Calculated properties

At the LAK on r2SCAN geometries level, an O atom (bonded to 1 In and 4 Zn; to 1 In and 3 Zn without the defect; 3.33 Å from the defect) at interstitial H (charge -1; as a hydroxyl; nearest metals In at 2.3 Å, In at 2.5 Å, Zn at 2.5 Å, Zn at 2.6 Å and Zn at 2.7 Å) in non-crystalline In–Ga–Zn oxide with [In]:[Ga]:[Zn] = 2:1:3 (remark: such values missed their lab check; a learned potential made the glass; metals trap two of the electrons, and in HSE06 such forms are almost never as stable as charge +1) shows a ¹⁷O NMR quadrupolar coupling parameter C_Q of -1.99 MHz.

At the r2SCAN+rVV10 level, C diffusion along the coincidence interface of Ru(0001) with two sheets of graphene (matched at 13:16 surface cells, rotated by 13.9°, graphene strained by -1% and -1%) (remark: the same calculation in r2SCAN missed its lab check; an idealized interface) shows an energy of substitutional C relative to the lowest-energy C configuration there of 0.31 eV and a relative stability of the C interstitial (energy above the lowest-energy C state there) of 0.00 eV.

According to RPBE//r2SCAN+rVV10, the reaction PbCl2* → Pb vacancy + PbCl2(g) at a top Pb atom (originally bonded to 7 F) on β-PbF2(111) slab (in-plane supercell area: 1.35 nm2) (remark: not checked against measurements; may include a rearrangement of the surface; the vacancy's form may be peculiar to r2SCAN+rVV10) has an energy required for desorption of the etch product of 1.67 eV.

According to rev-vdW-DF2//r2SCAN+rVV10, the reaction Ga(CH3)2* → GaCH3* + CH3* (decomposition of an adsorbed fragment; the group's CH3 moves to a surface Ga atom that is bonded to its site, and its Ga atom bonds to a surface Ga atom that is bonded to its site) at two bonded surface atoms (Ga-CH3 and P-Ga(CH3)2) on GaP(110), otherwise clean (computational cell spanning 1.25 nm^2) (remark: not checked against measurements) has an energy of reaction of 0.14 eV.

According to harmonic transition-state theory on optB88-vdW//rev-vdW-DF2, the reaction NiCl2* + H* → NiCl* + HCl* on Al-terminated NiAl(100) (remark: the same calculation in rev-vdW-DF2 missed its lab check on barriers; freeing the products takes more than this barrier; only an estimate, as no saddle converged; a reactant or product has no intact minimum) has a log10 of the forward rate coefficient in s⁻¹ per surface site at 200 °C, for unit coverages of the reactants of -9.5, a log10 of the forward rate coefficient in s⁻¹ per surface site at 300 °C, for unit coverages of the reactants of -5.4 and a log10 of the forward rate coefficient in s⁻¹ per surface site at 400 °C, for unit coverages of the reactants of -2.5.

According to r2SCAN, B on Si's site next to Sc on Si's site in 4H-SiC (P63mc) (4H polytype, charge 0, C1 symmetry, local vibrational mode: the highest of 3, mainly a stretch of C-B) (remark: may lie within the host's longitudinal optical band) has a change in harmonic wavenumber when the defect's boron-11 atom is replaced by boron-10 of 19.3 cm-1.

According to RPBE, diffusion of Sb along the fcc Rh Σ5 (210)[001] symmetric tilt GB (remark: the same calculation in r2SCAN missed its lab check) has an energy of substitutional Sb relative to the lowest-energy Sb configuration there of 0.00 eV, an energy of the Sb_Rh–v_Rh pair above the most favourable Sb configuration there of 0.44 eV and an energy of the Sb interstitial/interstitialcy relative to the lowest-energy Sb configuration there of 1.02 eV.

At the r2SCAN ΔSCF on r2SCAN+rVV10 geometries level, an F atom (in F3S, which has no bond to the surface; bonded to S; F-S 1.53 Å) of reacted SF6 (split into F3S (with no bond to the surface), 2 × F (on In) and F (on P)) on clean InP(110) (adsorption density 0.68 nm⁻²) (remark: its lab check passed, but had no case like this; other products may be lower; less sure, as electrons probably drifted into a level that the hole pulls down; a charge-transfer final state, so the main line may lie higher) shows a F 1s core-level binding energy (CLBE, from the surface's pre-adsorption vacuum level, aligned to one measured peak) of 693.27 eV.

At the r2SCAN+rVV10 level, a single Nb atom adsorbed at a close-packed step of Al(100) (remark: the adatom is metastable, as it's lower once it enters or rearranges the surface; functionals disagree on its spin) shows a d_NN(Al) at the step foot of 2.65 Å and a magnitude of the Hirshfeld-partitioned spin moment at the step foot of 1.84 μB.

According to r2SCAN, a (100)-oriented SiO2 surface (P4_2/mnm) (structure type: rutile, slab thickness: 16.7 Å, surface cell: 1×1 (relaxed), atomic plane spacing at cut: 0.47 Å, termination: O (both sides)) (remark: on a k-mesh that may miss the band edges) has a computed energy gap of the slab with surface states taken into account of 5.59 eV.

According to optB88-vdW//rev-vdW-DF2, the reaction Cu(P(CH3)3)(Cp)* → Cu(P(CH3)3)* + (Cp)* on Al-terminated θ-CuAl2(001) precovered with 16.4 H per nm² (1.83 nm² cell) (remark: the same calculation in rev-vdW-DF2 missed its lab check on clean surfaces' barriers; the surface itself rearranges; the layer rearranges into a higher form than its reference, and a lower one may exist; the saddle has no imaginary mode on a rigid slab; may include a further rebuilding of the surface) has a barrier height from the adsorbed reactant to the transition state of 0.18 eV.

According to HSE06 ΔSCF on r2SCAN+rVV10 geometries, a surface F atom (bonded to Hf, and to Hf of the adsorbate; 2.1 Å below the adsorbate-free surface's top heavy atom; one of 2 alike) beside intact adsorbed HfCl4 on am-HfO2 with a surface F concentration of 6.7 at./nm² (adsorption density 0.84 nm⁻²) (remark: its lab check passed, but had no case like this; one small patch, and a learned potential made the glass; the surface is metastable, as it has a lower form; a bond of the surface opens) has a F 1s core-level binding energy (CLBE, from the surface's pre-adsorption vacuum level, aligned to one measured peak) of 690.96 eV.

At the RPBE//rev-vdW-DF2 level, the reaction cyclo[CCH2CH2CHCHCH2CH2CH]* → cyclo[CCCH2CH2CHCHCH2CH2]* + H* on Ir(100) (remark: not checked against measurements) shows a reaction energy relative to isolated adsorbed species, without coadsorbate interactions of -0.66 eV.

According to HSE06, the complex formed by a Ti substitutional on Al and a Zn substitutional on Al (Ti(Al)–Zn(Al)) in AlN (charge -1, spin 1/2, about Cs symmetry, nucleus: Al with 4 N at 1.84 to 1.90 Å, 3.12 Å from the atom with the most spin, mean of 2 alike) has an aluminum-27 nuclear quadrupole coupling eQV_zz/h of 3.33 MHz, an EFG asymmetry (V_xx − V_yy)/V_zz of 0.78, an integrated spin magnetization in the atom's Voronoi volume of 0.002 electrons, an atomic s spin population ρ_s (PAW sphere) of 0.001 electrons and a N_p↑ − N_p↓ in the atom's PAW sphere of 0.001 electrons.

According to r2SCAN, an O atom (bonded to 1 Ga and 2 Zn; to 1 Ga and 3 Zn without the defect; 3.22 Å from the defect) at an O vacancy holding two H (charge +2; as one H on metal and a hydroxyl; the missing O was bonded to 4 Zn; nearest metals Zn at 1.8 Å, Zn at 1.9 Å, Zn at 2.1 Å, Zn at 2.4 Å and Zn at 3.4 Å) in a-Ga-Zn-O (cation ratio Ga:Zn = 1:2) (remark: such values missed their lab check; a learned potential made the glass) has a ¹⁷O NMR quadrupolar coupling parameter C_Q of 4.67 MHz and an electric-field-gradient (EFG) asymmetry η of 0.31.

At the r2SCAN ΔSCF on r2SCAN+rVV10 geometries level, a C atom (bonded to H, C and Co, and to Si of the surface) of intact adsorbed dicobalt hexacarbonyl tert-butylacetylene on clean NiSi(010) slab (Miller indices referred to the Pnma cell with b shortest) (adsorption density 0.44 nm⁻²) (remark: its lab check passed, but had no case like this; the thin slab distorts; the surface is metastable, as it has a lower form; partly dissociated, with a bond stretched by over 18%; a bond of the surface opens) shows a BE(C 1s) relative to the Fermi edge with single-line experimental calibration of 282.91 eV.

According to PBE0-D3(BJ), the gas-phase reaction [AlH2Me]2 → 2 AlH2Me (remark: not checked against measurements) has a ΔS of reaction at T = 298 K and p = 1 bar of 177 J/(mol K).

At the DLPNO-CCSD(T)/CBS//B3LYP-D4 plus ωB97M-V/SMD solvation level, the aqueous-phase reaction in which the HO2⁻ anion oxidizes the Si-H bond of a SiH(SiH3)F-H cluster used to model silicon (explicit solvation by 3 extra waters, 1 molar etchant, oxidation in more than one elementary step) (remark: this method missed its lab check; the change with temperature is unreliable) shows a log₁₀(k_TST/s⁻¹) per bond (80 °C, [etchant] = 1 M) of 5.5.

At the ωB97M-V//ωB97X-D3(BJ) level, the gas-phase ligand exchange SiHCl3 + Si(CH3)3(N(CH3)2) → SiHCl2N(CH3)2 + SiCl(CH3)3 shows a transmission coefficient κ (Eckart tunneling, highest TS, 100 °C) of 1, a transmission coefficient κ (Eckart tunneling, highest TS, 200 °C) of 1, a transmission coefficient κ (Eckart tunneling, highest TS, 300 °C) of 1 and a transmission coefficient κ (Eckart tunneling, highest TS, 400 °C) of 1.

According to r2SCAN+rVV10 on rev-vdW-DF2 geometries, an ordered monolayer of the amine C8H19N (R-NH2 → RNH2*, R = octyl) on bare Re(0001) substrate (3.81 molecules/nm², 1 per cell) (remark: not checked against measurements) has a per-molecule reaction energy ΔE_r (from the uncoated surface and gaseous reactant, ΔE_r < 0 favorable) of -1.77 eV and a work function of the bare surface of 5.18 eV.

At the HSE06 on r2SCAN geometries level, an O atom (bonded to 2 In and 1 Ga; 3.02 Å from the defect) at an O vacancy holding one H (charge +1; as H on metal; the missing O was bonded to 3 Ga; nearest metals Ga at 1.7 Å, Ga at 2.1 Å, Ga at 2.2 Å, Ga at 3.4 Å and Ga at 3.6 Å) in a-In-Ga-O (cation ratio In:Ga = 1:5) (remark: such values missed their lab check; a learned potential made the glass; the structure isn't a minimum in HSE06; the sign means little, as η is near 1) shows a ¹⁷O NMR quadrupolar coupling parameter C_Q of 4.86 MHz.

According to HSE06, N on O's site in amorphous Ga-Zn oxide (Ga:Zn = 2:1) (at an O site originally bonded to Ga at 1.80 Å, Ga at 1.84 Å, Zn at 2.13 Å, Fermi level at the conduction band minimum, against ½N2 and ½O2) (remark: a learned potential made the glass; not checked against measurements, and a related check on crystals missed; one site in one model) has an E_f (q = +1) of 5.71 eV and an E_f (q = -1) of 2.99 eV.

According to HSE06, an O vacancy near the interface of amorphous ZrO2 on amorphous SiO2 (0.6 Å into the amorphous ZrO2 from interface 2, at a site bonded to 1 Si + 2 Zr, Fermi level at the VBM of amorphous ZrO2, against O2 molecules) (remark: one site in one model; a nearby site is lower; a lower state of another sort isn't counted; not checked against measurements) has an E_f (q = +1) of 3.53 eV.

At the ωB97X-D3(BJ) level, the product complex of the gas-phase protolysis Ni(Me-amd)2 + HI → Ni(Me-amd)I + HMe-amd (singlet; HMe-amd: N,N'-dimethylacetamidine, Me-amd: N,N'-dimethylacetamidinate) shows a r_H–N (bond formed during the reaction) of 1.02 Å and a Mayer bond order of the H–N bond formed in the reaction of 0.94.